| crystal | space group | system | functional | remark | result |
|---|---|---|---|---|---|
| amorphous Hf2Si2O5N2 | - | one H2O molecule | PBE0-D3(BJ) on r²SCAN+rVV10 geometries | not checked against measurements; a learned potential made the glass; for the intact gas, which may also react with the glass | dissolution energy at the most favourable site (referenced to the free gas, negative for binding, 5-cell median) -1.17 eV |
| non-crystalline In-Ga oxide of metal composition In:Ga = 1:1 | - | O atom (bonded to 3 Ga; 2.49 Å from the defect) at interstitial H (charge -1; as H on metal; nearest metals In at 1.8 Å, In at 2.2 Å, In at 2.5 Å, Ga at 3.0 Å and Ga at 3.2 Å) | DFT-r2SCAN | such values missed their lab check; a learned potential made the glass; usually not the lowest form at this charge | ¹⁷O quadrupolar coupling constant C_Q 6.14 MHz; quadrupole asymmetry parameter η 0.36 |
| O at an interstitial site in amorphous In-Ga oxide (In:Ga = 1:5 at. ratio) | - | at a site where it rests at charge 0 as a peroxide ion, with O bonded to Ga at 1.86 Å, Ga at 2.35 Å, and O bonded to Ga at 2.04 Å, Ga at 2.19 Å, In at 2.32 Å | DFT-r2SCAN | a learned potential made the glass; not checked against measurements, and a related check on crystals missed; a single hole may be bound too weakly; one site in one model; includes a lasting rearrangement of the glass | U_eff -0.51 eV |
| bond-breaking step MoCl4* → MoCl3* + Cl* on chlorine-precovered molybdenum (321), 7.2 Cl nm⁻² | - | surface cell area 1.11 nm² | harmonic transition-state theory on rev-vdW-DF2 | this method missed its lab check on clean surfaces' barriers; the layer rearranges into a higher form than its reference, and a lower one may exist; an adsorbed state may be short-lived; it may split as it lands; the saddle has no imaginary mode on a rigid slab; the saddle is mainly another motion than the bond's breaking; may be too fast, as any rise to the separated fragments isn't counted | log10 of the forward rate constant in s⁻¹ at 200 °C 12.2; log10 of the forward rate constant in s⁻¹ at 300 °C 12.2; log10 of the forward rate constant in s⁻¹ at 400 °C 12.2 |
| diamond-cubic Ge | Fd-3m | substitutional Cr atom, at the measured lattice, charge -1, spin 3/2, about C3v symmetry, nucleus: Cr with 4 Ge at 2.45 to 2.46 Å, part of the defect and with the most spin | DD-PBE0 on HSE06 geometries | transition-metal guests' couplings missed their lab check; may be spin-contaminated; sensitive to the k-mesh; the orbital term is left out, and may be large | Fermi contact hyperfine coupling of ⁵³Cr 8.88 MHz; anisotropic hyperfine constant b of ⁵³Cr (A∥ = a + 2b) -3.04 MHz |
| m-HfO2 | - | Sr–Nb complex (Sr_Hf–Nb_Hf), charge 0, spin 1/2, about C1 symmetry, nucleus: Hf with 7 O at 2.03 to 2.22 Å, 3.08 Å from the atom with the most spin | r²SCAN on HSE06 geometries | this charge is never the stable one; the isotropic part lacks core polarization | isotropic component of the ¹⁷⁷Hf hyperfine tensor -7.52 MHz; ¹⁷⁷Hf anisotropic hyperfine parameter b (A∥ = a + 2b) -0.37 MHz |
| ordered Mg0.5Zn0.5O | Pmc21 | Bi incorporated on the Mg sublattice, alloy with ordered site occupancies | DD-RSH-CAM | a further charge may be stable | q_max (stable charge states) 1 e; lowest stable charge state q 0.00 e |
| Zn2SnO4 (P4122) doped to 3.1×10²¹ cm⁻³ with Mo on the Zn sublattice (12.5% of sites) | - | neutral dopant in a periodic supercell, site coordinated by 6 O, undoped r2SCAN lattice parameters, without SOC | LAK on r²SCAN geometries | not checked against measurements; the valence band edge is ill-defined | average energy of the spin-minority Mo d-derived level within the conduction band, referenced to the valence-band maximum 4.94 eV; minority-spin Mo d conduction-band level bottom above the VBM 4.44 eV; maximum energy of the minority-spin Mo d level within the conduction band above the VBM 5.48 eV; occupancy of the minority-spin Mo d level in the conduction band 0.0 %; fraction of the minority-spin Mo d conduction-band state localized on Mo 71 % |
| Ta4N3 | I4/mmm | interstitial F atom, lowest-energy site, F referenced to gas-phase F2 | PBEsol on rescaled r²SCAN geometries | not checked against measurements | solution energy without ZPE correction 0.04 eV; ZPE-corrected solution energy (ZPE from r2SCAN) 0.07 eV |
| MoS2 | - | Mo primary knock-on atom (PKA), 2H, bonded to 6 S, 150-atom periodic cell, 0 K, lattice optimised with r2SCAN+rVV10, PKA direction about 3° off the backward extension of a bond, 42° from the closest bond, 47° off the c axis, path 1.3 Å from the S atom lying 3.8 Å ahead, E_R = 27.1 eV (single run) | r²SCAN molecular dynamics | - | PE at 5.93 fs, referenced to the perfect lattice 2.37 eV; PE at 9.17 fs, referenced to the perfect lattice 5.06 eV; PE at 14.51 fs, referenced to the perfect lattice 8.53 eV; PE at 20.7 fs, referenced to the perfect lattice 8.87 eV; PE at 29.83 fs, referenced to the perfect lattice 9.83 eV; PE at 45.23 fs, referenced to the perfect lattice 16.05 eV |
| non-crystalline In-Zn oxide of metal composition In:Zn = 1:3 | - | O atom (of a hydroxyl; neighbours Zn at 2.05 Å (which has 4 O), In at 2.23 Å (6 O), In at 2.27 Å (4 O); H at 0.974 Å; 0.97 Å from the defect) at interstitial H (charge -1; as a hydroxyl; nearest metals In at 2.6 Å, Zn at 2.7 Å, In at 2.7 Å, Zn at 2.9 Å and Zn at 2.9 Å) | LAK on r²SCAN geometries | such values missed their lab check; a learned potential made the glass; it may ionize in a larger cell; metals trap two of the electrons, and in HSE06 such forms are almost never as stable as charge +1; includes a lasting rearrangement of the glass | ¹⁷O quadrupolar coupling constant C_Q -6.17 MHz; quadrupole asymmetry parameter η 0.19 |
| asymmetric 33.6° grain boundary (-2 -13 5)/(-3 -3 2) (Σ33) in L12 Zr3Al | - | - | RPBE | not checked against measurements; a lower structure may exist; may depend on the cell's size | grain-boundary energy γ_GB 0.89 J m⁻² |
| layered hexagonal (held flat) GaN with Li on 12.5% of the cation sites and Zr on 25% of the cation sites | - | stress-free, one quasi-random Ga30Zr12Li6N48 cell | DFT (LDA) | the same calculation in HSE06 missed its lab check | theoretical energy gap (counting any defect levels) 1.49 eV |
| chlorine-passivated Si(111) surface with one Cl per outermost Si atom | - | Si atom (in SiH3; bonded to 3 H, and to Si of the surface) of reacted Si2H6 (split into SiH3 (on Si) and ClH3Si (with Cl from the slab, with no bond to the surface)), surface coverage 0.87 nm⁻² | r²SCAN+rVV10 | other products may be lower | internuclear distance of the silicon-hydrogen bond 1.48 angstrom; Si–Si(surface) bond distance 2.37 angstrom; vertical distance above the highest heavy atom of the adsorbate-free surface 0.4 angstrom |
| amorphous Ga-Zn oxide (Ga:Zn = 1:2) | - | O atom (of a hydroxyl; neighbours Zn at 1.96 Å (which has 4 O), Zn at 2.02 Å (4 O), Zn at 2.27 Å (4 O); H at 0.990 Å; 0.99 Å from the defect) at interstitial H (charge +1; as a hydroxyl; nearest metals Zn at 2.3 Å, Zn at 2.5 Å, Ga at 2.6 Å, Zn at 2.8 Å and Ga at 2.9 Å), 1 eV broadening, energy scale calibrated to ZnO's measured peak | LAK with a full core hole on r²SCAN geometries | not checked against measurements; a learned potential made the glass; includes a lasting rearrangement of the glass | O K-edge absorption intensity at the top of peak 1 of 2 (as a cross section) 0.95 Mb; O K-edge XAS peak cross-section (peak 2 of 2) 1.52 Mb |
| wurtzite AlN | - | Sc–Ge complex (Sc_Al–Ge_Al), charge +1, atom: Sc with 4 N at 2.03 to 2.08 Å, part of the defect | PBEsol ΔSCF on r²SCAN geometries | such values missed their lab check, which had only other elements | ΔE_B(Sc 2p) relative to Sc_Al (q = 0) 0.56 eV |
| Si0.5Ge0.5(100), with OH on each dimer's Si and H on its Ge, on alternate sides of the row | - | band of the Ge-H stretch of GeH bonded to Ge and two Si (one mode per cell) at the reacting site before the step O-H* + MoO2Cl2 → O-MoO2Cl* + HCl, 1.2 nm² cell | DFT-PBEsol | one random arrangement of the alloy | harmonic vibrational frequency 1978 1/cm |
| the reaction Al(CH3)3F* → Al(CH3)3* + F* on Ru(0001) | - | - | rev-vdW-DF2 | this method missed its lab check; a bond is so stretched that an adsorbate may be little more than its pieces; a pose with a barely broken bond is lower; no saddle was found on the path; further bonds break past the saddle; the top lies below the separated reactants or products | forward barrier on the proposed reaction coordinate, measured from the adsorbed reactant 1.19 eV |
| amorphous Ga-Zn oxide (Ga:Zn = 5:1) | - | O atom (bonded to 3 Ga at 1.85 to 1.89 Å) (the highest in coupling of 3 such), defect-free, quenched sample 6 | DFT-r2SCAN | such values missed their lab check; a learned potential made the glass | ¹⁷O quadrupolar coupling constant C_Q 6.42 MHz; quadrupole asymmetry parameter η 0.19 |
| ferroelectric orthorhombic (Pca2_1) Hf0.5Zr0.5O2(001) sandwiched between short-circuited Si-terminated CoSi2(001) electrodes | - | monodomain ordered-alloy film 16 cation layers thick, fluorite-type CoSi2 strained into registry with it, atomically sharp interfaces, cubic fluorite taken as zero polarization | TASK on r²SCAN+rVV10 geometries | not checked against measurements; the electrode is strained by up to 5.1% | E_⊥ in the film (normal to the film plane, negative if opposing P) 0.1 MV/cm |
| ligand redistribution GaH2(CH3)(g) + AlH3(g) → GaH3(g) + AlH2(CH3)(g) | - | - | transition-state theory with Eckart tunneling on r²SCAN-D4//ωB97X-D3(BJ) | not checked against measurements; overstated, as the saddle lies below the reactants; the pair may be trapped as a complex | log10 of the high-pressure-limit rate constant (cm³ molecule⁻¹ s⁻¹) at 100 °C -9.3; log10 of the high-pressure-limit rate constant (cm³ molecule⁻¹ s⁻¹) at 200 °C -9.3; log10 of the high-pressure-limit rate constant (cm³ molecule⁻¹ s⁻¹) at 300 °C -9.4; log10 of the high-pressure-limit rate constant (cm³ molecule⁻¹ s⁻¹) at 400 °C -9.6 |
| amorphous oxide with a metal composition of In:Ga:Zn = 2:1:3 | - | Zn atom (bonded to 5 O at 2.00 to 2.17 Å), defect-free quenched configuration #5 | HSE06 on r²SCAN geometries | such values missed their lab check; a learned potential made the glass | nuclear quadrupole coupling constant C_Q of ⁶⁷Zn 17.7 MHz |
| SiF4 + SiHCl3 → SiCl3SiF3 + HF (silylation, gas phase) | - | - | PBE0-D3(BJ)//ωB97X-D3(BJ) | not checked against measurements | enthalpy barrier at 298 K with respect to the free reactants on the singlet potential energy surface 287.2 kJ/mol |
| gas-phase ligand exchange Sc(Me-amd)Cp2 + AlCl3 → Sc(Me-amd)CpCl + AlCpCl2 | - | Me-amd: N,N'-dimethylacetamidinate | ωB97M-V//ωB97X-D3(BJ) | not checked against measurements | heat of reaction ΔH at 298 K 23.0 kJ/mol; Δ_rG(100 °C, 1 bar) 10.9 kJ/mol; Δ_rG(200 °C, 1 bar) 7.8 kJ/mol; Δ_rG(300 °C, 1 bar) 4.7 kJ/mol; Δ_rG(400 °C, 1 bar) 1.7 kJ/mol |
| reaction Co(Me-amd)2* → Co(CH3NC(CH3)NCH2)(Me-amd)* + H* on Co/Si-terminated CoSi(100) precovered with 10.2 H per nm² | - | 1.56 nm² cell, Me-amd: N,N'-dimethylacetamidinate | optB88-vdW//rev-vdW-DF2 | the same calculation in rev-vdW-DF2 missed its lab check on clean surfaces' barriers; the barrier may be far too high, as the path may not begin at the reactant's lowest pose | barrier height from the adsorbed reactant to the transition state 2.13 eV |
| gaseous Ni(OH)(iPr-amd) | - | name: (N,N'-diisopropylacetamidinato)(hydroxo)nickel | binary-encounter-Bethe (BEB) theory on G0W0 levels//ωB97X-D3(BJ) | not checked against measurements | 50 eV total electron ionisation (EI) cross-section 28.7 Å²; 70 eV total electron ionisation (EI) cross-section 31.2 Å²; 100 eV total electron ionisation (EI) cross-section 31.2 Å²; 200 eV total electron ionisation (EI) cross-section 26.0 Å²; 500 eV total electron ionisation (EI) cross-section 16.0 Å²; 1000 eV total electron ionisation (EI) cross-section 9.90 Å² |
| amorphous As2Se3 with one added Rh atom | - | E_F halfway between the valence and conduction band edges | r²SCAN+rVV10 on r²SCAN geometries | the same calculation in r2SCAN missed its lab check; a learned potential made the glass; no lower charge was tried; the guest binds to a flaw of the glass in some cells | preferred charge state -1 e |
| the reaction Si2Cl6* → SiCl2SiCl3* + Cl* on Si-terminated tetragonal MoSi2(112) precovered with 16.9 Si per nm² | - | 1.24 nm² cell | harmonic transition-state theory on r²SCAN+rVV10//rev-vdW-DF2 | the same calculation in rev-vdW-DF2 missed its lab check on clean surfaces' barriers; the layer has a lower arrangement that the search missed; the surface itself rearranges; counts from the reactant's rearranged layer; DFT didn't follow the whole path; may be too fast, as any rise to the separated fragments isn't counted | log10 of the reaction probability per gas-surface collision at 300 °C -1.5 |
| H-decorated C_O defect in the near-interface region of a-Al2O3 on bixbyite In2O3(001) | - | 6.2 Å deep in bixbyite-phase In2O3, relative to interface 1 | HISS | one site in one model; a metastable level in HSE06; includes a wider rearrangement of the stack; the same calculation in HSE06 missed its lab check | thermodynamic charge transition level ε(+3/+2) above the valence-band maximum of bixbyite In2O3 3.50 eV |
| clean Al(111) + 7.3 Cl/nm² | - | recoil ejection of AlCl from the surface, kick along the outward normal to the group fragment of 1 Al and 1 Cl as a whole with ligands that it shared with its neighbours, which has 8 Al-Al and 1 Cl-Al bonds to the surface and whose Al lies 5.72 Å below the highest atom, 0.83 nm² cell at 0 K, one trajectory after a recoil of 3.503 eV | r²SCAN molecular dynamics | - | potential energy change ΔV at 16.35 fs along the trajectory 0.42 eV; potential energy change ΔV at 33.79 fs along the trajectory 0.89 eV; potential energy change ΔV at 52.54 fs along the trajectory 1.24 eV; potential energy change ΔV at 76.33 fs along the trajectory 1.57 eV; potential energy change ΔV at 100.95 fs along the trajectory 1.93 eV; potential energy change ΔV at 132.11 fs along the trajectory 2.06 eV |
| corundum (Al2O3) | - | Be incorporated on the Al sublattice, charge 0, spin 1/2, about C1 symmetry, nucleus: O with 4 Al at 1.87 to 2.03 Å, 2.46 Å from the atom with the most spin | DD-PBE0 on HSE06 geometries | - | a_iso(¹⁷O) -21.2 MHz; ¹⁷O anisotropic hfi parameter (A∥ − a)/2 -19.7 MHz; quadrupolar coupling constant χ of oxygen-17 -1.00 MHz; spin-up minus spin-down electron count in the atom's Voronoi cell 0.110 electrons |
| ZrSiO4 | I41/amd | P–F complex (P_Si–F_O), charge +1, spin 1/2, about Cs symmetry, nucleus: O with 1 P at 1.54 Å and 2 Zr at 2.22 to 2.41 Å, 1.54 Å from the atom with the most spin, mean of 2 alike | r²SCAN on HSE06 geometries | this charge is never the stable one; in a test radical the isotropic part was over 25% off the all-electron value | a_iso(¹⁷O) -40.3 MHz; ¹⁷O anisotropic hfi parameter (A∥ − a)/2 -15.8 MHz |